| Compound | Space group | System | Theory | Remark | Result |
|---|---|---|---|---|---|
| cyclic C(CHC)CCCHCH adsorbed on the Ru(10-15) surface | - | - | rev-vdW-DF2 | this method missed its lab check | formation energy (against CH4(g) and H2(g)) 6.56 eV |
| niobium disilicide (NbSi₂) | P6₂22 | V_Nb-V_Si divacancy | RPBE | not checked against measurements | binding energy (positive if they attract) (Si vacancy and Nb vacancy) 0.17 eV |
| gas-phase dissociative electron attachment e⁻ + GaF3(NCMe) → GaF3⁻ + MeCN | - | NCMe: acetonitrile | PBE0-D3(BJ)//ωB97X-D3(BJ) | not checked against measurements | thermochemical threshold energy at 0 K -0.71 eV |
| unsupported 8-cation-layer (101) slab cleaved from ferroelectric o-HfO₂ (Pca21) | - | polar axis c, with 1 × (Cl⁻ added on the positive face and H⁺ added on the negative face) per 36 Å² cell | r²SCAN on r²SCAN+rVV10 geometries | not checked against measurements | surface energy (mean of both faces, relative to the crystal and free HCl at 0 K) 1.25 J/m²; energy relative to the bulk monoclinic (P21/c) phase and free HCl at 0 K 417.4 meV per cation; energy of the crystal that it was cut from relative to the bulk monoclinic (P21/c) phase 61.7 meV per cation; energy change from the bare film (per pair of charges put on the faces, taking up HCl, negative if favorable) -3.841 eV |
| adsorbed OH on Si(111):Cl with every surface Si site bearing one Cl | - | coverage 0.87 per nm², intact | HSE06-D3//r²SCAN+rVV10 | not checked against measurements | adsorption energy (negative if bound) -1.75 eV |
| wurtzite Al0.67Sc0.33N with Ga on 50% of the cation sites | - | stress-free, one quasi-random Ga24Sc16Al8N48 cell, single domain | PBEsol | not checked against measurements | piezoelectric constant e33 1.88 C/m²; piezoelectric constant e31 -0.60 C/m²; piezoelectric constant e15 -0.26 C/m²; piezoelectric constant e31,f of a clamped film -1.65 C/m² |
| the reaction Mo((CH3)3CN)2(CH3NCH2)(N(CH3)2)* → Mo((CH3)3CN)2(N(CH3)2)* + CH3NCH2* on Mo(321) | - | - | r²SCAN+rVV10//rev-vdW-DF2 | this method puts whole depositions too far uphill | reaction energy (each species adsorbed separately) -1.46 eV |
| a Ga vacancy near the interface of pseudomorphic Al0.5Ga0.5N on GaN(0001) | - | 6.0 Å into the Al0.5Ga0.5N from interface 2, the N face, (000-1), of GaN against Al0.5Ga0.5N, at a site bonded to 4 N | HSE06 | one site in one model; this method missed its lab check | isotropic N-14 hyperfine coupling of the atom with the most spin (charge state 0) 10.3 MHz |
| Zr₃In | Pm-3m | r2SCAN structure | HSE06 + Boltzmann transport with a constant mean free path | the same calculation in r2SCAN missed its lab check | apparent carrier density from the size of the mean Hall coefficient at 295 K 1.52 ×10²² cm⁻³; Hall mobility at 295 K per nm of mean free path 2.76 cm²/(V s) |
| rutile cell of 8 TiO₂ formula units with 1 Ti replaced with Mg and 1 O atom removed | - | lowest arrangement found, (101) film clamped to the lattice of RuO2, space group P1 | r²SCAN+rVV10 | not checked against measurements; for one orientation of the dopants | effective coordination number of Ti 5.5; largest displacement of Ti from its ideal site 0.39 Å; largest displacement of O from its ideal site 0.19 Å |
| osmium vacancy at the aluminum-terminated (111) face of OsAl in the CsCl structure | - | ideal cut, lowest-energy termination | RPBE | the same calculation in r2SCAN missed its lab check on pure metals' adatoms; may depend on the cell's size; this ideal face wouldn't be stable in equilibrium; uses lower magnetic states in which it wasn't relaxed | migration barrier 2.00 eV |
| amorphous In-Ga-Zn oxide (In:Ga:Zn = 2:1:1) | - | In atom (neighbours O at 1.99, 2.06, 2.10 and 2.24 Å; nearest metal Ga at 3.15 Å; 2.25 Å from the defect) at an O vacancy (charge +1; the missing O was bonded to 1 In, 1 Ga and 1 Zn; nearest metals Ga at 1.8 Å, In at 2.3 Å, Zn at 2.6 Å, Ga at 3.4 Å and Zn at 3.5 Å) | LAK on r²SCAN geometries | a learned potential made the glass; it may ionize in a larger cell; this form is never the stable one in HSE06 | net s spin on the atom (in its PAW sphere) 0.014 electrons; net p spin on the atom (in its PAW sphere) 0.013 electrons; net d spin on the atom (in its PAW sphere) 0.007 electrons |
| ZrO₂ in the polar orthorhombic Pca2_1 phase | - | (001) film at -2% biaxial strain | r²SCAN+rVV10 | not checked against measurements | lattice constant a 5.165 Å; lattice constant b 4.960 Å; lattice constant c 5.152 Å |
| InMe3 adsorbed on amorphous Al2O3 with 7.2 OH per nm² | - | coverage 0.90 per nm², intact | RPA+rSE@PBEsol//r²SCAN+rVV10 | not checked against measurements; one small patch, and a learned potential made the glass; the surface is metastable, as it has a lower form; at best metastable, as a reacted form is lower in r2SCAN+rVV10; a bond of the surface opens | adsorption energy (negative if bound) -1.25 eV |
| wurtzite AlN alloyed with Y at 16.7% of the cation sites | - | (0001) film at +3% biaxial strain, one quasi-random Al40Y8N48 cell, uniform polarization reversal through the layered hexagonal structure | PBEsol | the same calculation in r2SCAN+rVV10 missed its lab check; real films switch at far lower fields | intrinsic coercive field from the path's steepest slope (forward) 18.7 MV/cm; intrinsic coercive field from the path's steepest slope (backward) 18.7 MV/cm |
| 3C-carborundum | F-43m | fluorine dopant on a carbon site (F_C), in its lowest form at each charge | HSE06 | not checked against measurements | change in formation energy at a hydrostatic volume change of -1.5% (charge +2, Fermi level at the valence band top) 108 meV; change in formation energy at a hydrostatic volume change of +1.5% (charge +2, Fermi level at the valence band top) -112 meV; change in formation energy at +2% biaxial strain in the (001) plane in the most favourable orientation (charge +2, Fermi level at the valence band top) 56 meV; change in formation energy at +1% strain under uniaxial stress along [110] in the most favourable orientation (charge +2, Fermi level at the valence band top) 22 meV |
| clean TiN(100) | - | reaction MoF6 → MoF5* + F* at a full inhibitor layer of aniline (bound by aniline → C6H6N* + ½ H2; 4.5 per nm²), 1.78 nm² cell, gas at 10 Pa | transition-state theory on rev-vdW-DF2//r²SCAN+rVV10 | not checked against measurements; from a constrained structure, not a true saddle; the rate leaves out the wait in a deeper state, so may be far too fast; the top may be a constrained point on the way into the layer; with estimated vibrations | log10 of the reverse rate constant in s⁻¹ (400 °C) -2.4; log10 of the reaction probability per collision (400 °C) -10.8 |
| Mg₃Au | P6₃cm | r2SCAN structure | PBEsol + Boltzmann transport with a constant mean free path | not checked against measurements | transverse orbital magnetoresistance Δρ/ρ (averaged over three axes, with field times mean free path at 100 T nm) 9.4 %; transverse orbital magnetoresistance Δρ/ρ (averaged over three axes, with field times mean free path at 1000 T nm) 120 %; longitudinal orbital magnetoresistance Δρ/ρ (averaged over three axes, with field times mean free path at 100 T nm) 5.2 %; longitudinal orbital magnetoresistance Δρ/ρ (averaged over three axes, with field times mean free path at 1000 T nm) 43 % |
| amorphous Si₂N₂O surface bearing 1.7 NH₂ groups, 3.4 OH groups and 3.4 NH groups per square nanometer | - | etch step (*NH)2(*O)Si(OH) + HF(g) → (*NH)2SiF(OH) + *OH (HF breaking the Si-O back bond, with a neighbouring group of the surface as the proton's relay), at the Si that starts bonded to O at 1.62, O at 1.66, N at 1.70 and N at 1.73 Å, whose 1.66 Å bond breaks, 1.18 nm² cell | r²SCAN+rVV10 | one patch of a glass that a learned potential made; one site of one small amorphous model; the saddle covers only a later part of the step; the surface is metastable, as it has a lower form | lower bound on the transition state's imaginary frequency 1556 cm-1 |
| amorphous SiO2 with 4.1 OH per nm² | - | H2O adsorbed on a full inhibitor layer of butylphosphonic acid (bound by BuPO3H2 + OH* → PC4H10O3* + H2O; 3.4 per nm²), 1.45 nm² cell, gas at 10 Pa | transition-state theory on optB88-vdW//r²SCAN+rVV10 | r2SCAN+rVV10 missed its lab check on layers' densities and losses; one patch of a glass that a learned potential made; the slab has a lower form | log10 of the equilibrium fractional coverage by the intact molecule, ignoring reactions (250 °C) -3.4 |
| amorphous In-Zn oxide (In:Zn = 2:1) | - | In atom (bonded to 4 O at 2.05 to 2.12 Å), defect-free, quenched sample 1 | r2SCAN | such values missed their lab check, which had only other elements; a learned potential made the glass | quadrupole coupling C_Q of ¹¹⁵In 191 MHz; field-gradient asymmetry η 0.76 |
| dissociation of adsorbed SiH₃CH₃ into SiH₂CH₃* and H* on Si-terminated Mo₃Si(110) | - | - | harmonic transition-state theory on optB88-vdW//rev-vdW-DF2 | the same calculation in rev-vdW-DF2 missed its lab check on barriers | log10 of the forward rate constant in s⁻¹ (200 °C) 9.3; log10 of the forward rate constant in s⁻¹ (300 °C) 10.0; log10 of the forward rate constant in s⁻¹ (400 °C) 10.4; log10 of the backward rate constant in s⁻¹ (300 °C, per site at unit coverages) 10.9; log10 of the reaction probability per collision from the gas (300 °C) 0.0 |
| cleavage of the Mo–O bond by HF in water for the MoO₂(OH)-OMoO₂OH cluster model of MoO₃ | - | 3 further explicit waters, etchant at 1 mol/L, a path on which the metal first binds the new group | r²SCAN-D4/SMD//B3LYP-D4 | this method missed its lab check; includes the metal's uptake of water; the metal may hold too few waters; forms with a further bridge, which can be much lower, were left out | Gibbs energy of the reactant complex relative to the separated reactants (25 °C) -1.9 kJ/mol; Gibbs energy of the first transition state relative to the separated reactants (Mo-F forms and H transfer, 25 °C) 8.8 kJ/mol; Gibbs energy of the intermediate relative to the separated reactants (with the bond whole and a new group other than water on the metal, 25 °C) -29.3 kJ/mol; Gibbs energy of the second transition state relative to the separated reactants (Mo-O breaks, 25 °C) 16.4 kJ/mol; Gibbs energy of the product complex relative to the separated reactants (25 °C) -0.7 kJ/mol |
| an isolated pair of neutral C and Ni atoms | - | lowest electronic state found, positive if the Ni end is positive | scalar-relativistic r²SCAN | - | dipole moment (0.35 Å apart) -1.85 D; dipole moment (0.4 Å apart) -2.31 D; dipole moment (0.45 Å apart) -2.52 D; dipole moment (0.5 Å apart) -0.59 D; dipole moment (0.6 Å apart) -0.70 D; dipole moment (0.7 Å apart) -1.05 D |